Q: What does r2SCAN give for a neutral V_Po center in tetragonal AuO2PoRb5 (P4/mmm, tetragonal) (cell size N_atoms = 36)?
A: The mean outward relaxation of the nearest neighbours around the defect is 0.064 Å and the maximum change in position of a host atom is 0.097 Å.